DFT results

| compound | symmetry | case | method | result |
|---|---|---|---|---|
| IrIn3 | P42/mnm | Ge substitutional on In (8-fold site), substitution level 1/24 | BEEF-vdW | near-Fermi-level density of states (DOS, window half-width ≈ 0.4 eV) 0.351 states/eV per atom |
| U2IrC2 | I4/mmm | neutral H interstitial, simulation box of 25 atoms | optB86b-vdW | near-Fermi-level density of states (DOS, window half-width ≈ 0.4 eV) 1.527 states/eV per atom; electron spin polarization in an energy window around E_F 39.55 %; total spin moment per cell 8.161 Bohr magnetons; largest local spin magnetic moment μ_spin 0.977 Bohr magnetons |